[HSE06 on r2SCAN+rVV10 geometries] wurtzite ZnO with Se on 8.33% of the anion sites, stress-free, Zn48O44Se4 cell, lowest unconstrained path found for polarization reversal in 48 formula units: computed band gap (at the transition state) = 2.12 eV
[DD-PBE0 on r2SCAN+rVV10 geometries] perovskite KTaO3 with 6 Na for K in 8 formula units, one quasi-random cell, stress-free, space group P42mc (remark: not checked against measurements): computed band gap = 4.12 eV